HISS run on HfMoO4 (I41/amd), (110) surface, 3.5 Å film (remark: doubtful: it includes the strain energy of another functional's geometry) finished: surface energy = 1.27 J/m2
r2SCAN run on (100)-oriented triclinic BaI4 surface (P-1), 11.5 Å film finished: surface energy = 0.15 J/m2
r2SCAN run on (110)-oriented monoclinic Cu2Ge3O8 surface (C2/m), 9.7 Å film (remark: not the ground state) finished: surface energy = 1.15 J/m2
SOGGA run on ThPt2B2C (I4/mmm), (100) surface, 7.6 Å film (remark: doubtful: it includes the strain energy of another functional's geometry) finished: surface energy = 2.47 J/m2
HSE12 run on (101)-oriented tetragonal Zr4PtSi surface (P4/mcc), 6.2 Å film (remark: doubtful: it includes the strain energy of another functional's geometry) finished: surface energy = 1.96 J/m2
PBEsol run on (0001)-oriented hexagonal Au2Sb surface (P63/mmc), 4.3 Å film finished: surface energy = 1.28 J/m2
HSE06 run on LaPdCuSn2 (P21/m), (010) surface, 8.9 Å film (remark: doubtful: it includes the strain energy of another functional's geometry) finished: surface energy = 1.07 J/m2
PET-OMAD-S (machine-learned potential) run on InGa2Al3P6 (C2), (100) surface, 5.9 Å film finished: surface energy = 0.95 J/m2